Compound & Space group & Case & Method & Remark & Result \\
\hline
initially bare tetragonal SrTiO3(001), TiO2-ended, after replacing 7.4 O per nm² by S & - & reaction O(surface) + H2S(g) → S(surface) + H2O(g), 1.21 nm^2 surface supercell & RPBE//r²SCAN+rVV10 & not checked against measurements; a rebuilt layer, which a real surface needn't reach & average ΔE of reaction over the coverage range from zero to the present coverage 0.06 eV; mean reaction energy between 5.0 nm⁻² and this coverage 0.56 eV \\
HI/RhSi(011) (MnP-type, b < a < c setting, Si-terminated) with 8.8 I/nm² preadsorbed & - & cell cross-section 1.58 nm^2 & RPBE//rev-vdW-DF2 & the same calculation in rev-vdW-DF2 missed its lab check on clean surfaces; an adsorbed state may be short-lived; it binds differently on the clean surface & E_ads − E_ads(clean surface), positive if weaker 0.03 eV \\
near-interface V_O–H complex for SiO2 on Si0.75Ge0.25(001) pseudomorphically strained to Si & - & z = 5.6 Å into amorphous SiO2, with z = 0 at interface 1 & HSE06 & one site in one model; this method missed its lab check & trap energy ET − EV for the +1/0 transition, with respect to the Si0.75Ge0.25 valence band 0.47 eV \\
single B atom on free-standing single-layer 1H-WS2 with a monovacancy in the upper S plane & - & - & transition-state theory on RPBE-D3(0) on r²SCAN+rVV10 geometries & not checked against measurements; bonds of the sheet break open; only between two bound sites, not for getting free; rough, by a factor of ten or more; no tunnelling & log10 of the barrier-crossing rate through the sheet in s⁻¹, guest landed from above, 25 °C -37.2; log10 of the barrier-crossing rate through the sheet in s⁻¹, guest landed from above, 400 °C -9.2 \\
I-terminated Si(100)-(2×1), one I per dimer atom & - & etch step (*Si)2(*SiI)SiI + I(g) → Si-I-Si, with the radical bridging the two atoms whose bond has parted (I• breaking the Si-Si back bond), 1.18 nm^2 surface supercell & RPBE//r²SCAN+rVV10 & not checked against measurements; includes the strain of a crowded layer; without the halogen atom's spin-orbit coupling & E_ads of the reactant prior to reaction (more negative = stronger binding) -0.26 eV \\
diffusion of In along the fcc Rh Σ5 (310)[001] symmetric tilt GB & - & - & r2SCAN & this method missed its lab check & energy of the segregated solute minus that at its most stable site in bulk Rh -0.68 eV \\
Ge & Fd-3m & Fe on Ge's site at the 30° Shockley partial, Burgers vector 1/6⟨112⟩, line along ⟨110⟩, glide plane (111), core structure: glide set, with its core atoms paired along the line, one defect per 16.1 Å of line & r2SCAN & - & nearest-neighbour distance of Fe in the bulk, charge state -1 2.41 Å; Löwdin charge of Fe in the bulk, charge state -1 1.01 e; Hirshfeld μ(Fe), bulk site, charge state -1 3.52 Bohr magnetons \\
SiF4 on an otherwise clean Al(111) surface & - & molecularly adsorbed at 0.91 per nm² & rev-vdW-DF2 & the same calculation in r2SCAN+rVV10 missed its lab check & electronic adsorption energy ΔE_ads, exothermic negative -0.19 eV \\